Calculated properties

crystal, symmetry, functional, remark, ΔE_f [eV atom⁻¹]
Mo3Ti2, "R-3m, #166", LDA, -, -0.2
Cu3CdO4, R-3m, PBEsol, -, -0.6
Cu3LaO4, "Pm-3n, #223", HSE06, doubtful: it includes the strain energy of another functional's geometry, -1.3
Au2InSb, "P-1, #2", r2SCAN, -, -0.1
FeHfBC, "P4/nmm, #129", PET-OMat-S (machine-learned potential), not the ground state, -0.6
Bi5InSr2, "I4/mmm, #139", r2SCAN, -, -0.5
Sr4RaO5, "C2/m, #12", r2SCAN, -, -2.9
ZrIn2C, "P63/mmc, #194", BEEF-vdW, -, 0.7
RhTeBr, "P3m1, #156", r2SCAN, doubtful: it includes the strain energy of another functional's geometry, -0.6
Ag2Ir2Ca3SrN2, "Pmna, #53", PBEsol, -, -0.6
CdCa3O4, "Pmmm, #47", MACE-MPA-0 (machine-learned potential), -, -2.6
AuTl2K3O2Te, "P-4m2, #115", SevenNet-0 (machine-learned potential), -, -0.9
Ba2NbMoO6, Fm-3m, PBEsol, not the ground state, -2.7
V2ZrC2, "R-3m, #166", optB88-vdW, doubtful: it includes the strain energy of another functional's geometry, -0.6
ordered Al0.8Ga0.2P, "I-4, #82", PBEsol+D3, -, -0.5
Pb3Si, Pmma, r2SCAN+rVV10, doubtful: it includes the strain energy of another functional's geometry, 0.4
In3NAs2, "P3m1, #156", r2SCAN, -, -0.1
Al2GaIn5Sb8, "Cm, #8", TPSS, doubtful: it includes the strain energy of another functional's geometry, 0.0
AgCuSb2S4, "Pmn21, #31", MACE-MPA-0 (machine-learned potential), -, -0.2
Al2CuRh, "P4/mmm, #123", LDA, -, -0.7
ZrTeBrI, "R3m, #160", rev-vdW-DF2, -, -0.8
MgBeZn4Se6, P3m1, r2SCAN, -, -0.9
NiCo3Ge4, "C2/m, #12", r2SCAN, -, -0.1
argyrodite Li6PO5Cl, -, PBEsol, -, -2.3
AlGa2As2P, "P3m1, #156", WC, -, -0.4
ordered Sn0.8Ge0.2Se, "I4, #79", MS2, doubtful: it includes the strain energy of another functional's geometry, -0.3
ZrRhGa, P63/mmc, PBEsol, -, -0.8
MoV4Si3C8, "P3m1, #156", r2SCAN, -, 0.0
MnPd3Co3Pt, P4mm, PET-OMat-S (machine-learned potential), -, -0.1
MgNb2B6, P6/mmm, PET-MAD-S 1.6 (machine-learned potential), -, -0.6
ScPd5In2, I4/mmm, PET-OMat-S (machine-learned potential), -, -0.6
C8H6Te2, "P21/c, #14", HSE06+D3(BJ), -, 0.2